Ga1 In1 O4 Zn1 (space group #10), Zn–Si defect pair (Zn_Ga–Si_Ga), Ga and Zn ordered in rows, charge +1, spin 1/2, about C1 symmetry, nucleus: Zn with 5 O at 1.95 to 2.17 Å, part of the defect, 2.15 Å from the atom with the most spin; r2SCAN on HSE06 geometries (remark: the sign means little, as η is near 1); ⁶⁷Zn electric quadrupole coupling e²qQ/h 15.7 MHz
wurtzite ZnO (space group #186), Cu-on-Zn substitution, charge 0, spin 1/2, about Cs symmetry, nucleus: Zn with 4 O at 1.96 to 1.99 Å, 3.17 Å from the atom with the most spin, mean of 2 alike; r2SCAN on HSE06 geometries (remark: its structure isn't quite that of the measured centre); ⁶⁷Zn electric quadrupole coupling e²qQ/h -4.18 MHz; atomic spin population (Voronoi partitioning) 0.003 electrons